Simulation summary

1. AlLaPt (Pnma), Ir_Pt defect, 1 in every 8 substituted: DFT-HSE06 density of states within about 0.4 eV of the Fermi level 0.344 states/eV per atom
2. Ge2NiPt3 (Pmc21): DFT (LDA) density of states within about 0.4 eV of the Fermi level 0.365 states/eV per atom
3. Al2CuIr (Cmme), Cu_Al^0 defect (14-fold site), cell size N_atoms = 32: DFT-PBEsol density of states within about 0.4 eV of the Fermi level 0.191 states/eV per atom
4. eta2-AlCu, Sn_Cu defect (site 3 of 3), 1 in every 15 substituted: BEEF-vdW density of states within about 0.4 eV of the Fermi level 0.257 states/eV per atom